DFT results

[DFT (PBEsol)] In2PO5 (No. 2): heat of formation = -1.96 eV atom⁻¹
[DFT (PBEsol)] stishovite (SiO2), neutral interstitial C atom (C_i), calculated in a cell of 24 atoms: maximum atomic displacement in the host lattice = 0.792 Å